Calculated properties

SrB2S4 (Cccm) was studied in DFT-r2SCAN, where its modulus of elasticity in shear equals 29 GPa and its modulus of elasticity equals 72 GPa.

Within DFT-r2SCAN, TiNbAl2 (Cmmm) is found to have a modulus of elasticity in shear of 71 GPa and a modulus of elasticity of 181 GPa.

Within r2SCAN+rVV10, NaCaSnON (R3m) is found to have a modulus of elasticity in shear of 35 GPa and a modulus of elasticity of 88 GPa.

Within r2SCAN+D4, Ta2Sb (P4/nmm) is found to have a modulus of elasticity in shear of 43 GPa and a modulus of elasticity of 105 GPa.

BaSc4Ir3Cu (P4/nmm) was studied in DFT-r2SCAN, where its modulus of elasticity in shear equals 26 GPa and its modulus of elasticity equals 61 GPa.

Zr4InN (P2/m) was studied in DFT-r2SCAN, where its modulus of elasticity in shear equals 55 GPa and its modulus of elasticity equals 143 GPa.

Within r2SCAN+rVV10, Sc3Hf2N5 (I4/mmm) is found to have a modulus of elasticity in shear of 191 GPa and a modulus of elasticity of 455 GPa.

Sr14Mg27Sb28 (P3) was studied in DFT-r2SCAN, where its modulus of elasticity in shear equals 24 GPa and its modulus of elasticity equals 60 GPa.

Within DFT-PBEsol, TmMg7B16 (P6/mmm) is found to have a modulus of elasticity in shear of 122 GPa and a modulus of elasticity of 291 GPa.

YGaTe (P4/nmm) was studied in r2SCAN+rVV10, where its modulus of elasticity in shear equals 29 GPa and its modulus of elasticity equals 74 GPa.

Within r2SCAN+rVV10, Li2VCl6 (R-3) is found to have a modulus of elasticity in shear of 12 GPa and a modulus of elasticity of 30 GPa.

Ti2GaO (P6_3/mmc) was studied in DFT-r2SCAN, where its modulus of elasticity in shear equals 91 GPa and its modulus of elasticity equals 230 GPa.

Within DFT-r2SCAN, TmZrGa4 (C2/m) is found to have a modulus of elasticity in shear of 66 GPa and a modulus of elasticity of 164 GPa.

Li2Fe3Ni18B6 (R-3m) was studied in DFT-r2SCAN, where its modulus of elasticity in shear equals 94 GPa and its modulus of elasticity equals 246 GPa.

YAgO2 (R-3m) was studied in DFT-r2SCAN, where its modulus of elasticity in shear equals 31 GPa and its modulus of elasticity equals 85 GPa.

Sc3CSb (Pm-3m) was studied in r2SCAN+rVV10, where its modulus of elasticity in shear equals 82 GPa and its modulus of elasticity equals 197 GPa.